r2SCAN predicts that the complex formed by a Ge atom occupying a Ga lattice site and a Mg atom occupying a Ga lattice site in wurtzite GaN in #186 (charge 0, atom: N with 1 Ge at 1.84 Å, 2 Ga at 1.95 to 1.96 Å and 1 Mg at 2.07 Å, 1.8 Å from the defect) has a Bader charge of N (ground state) of -1.71 e and a change in the Bader charge of N (from the perfect crystal) of -0.10 e.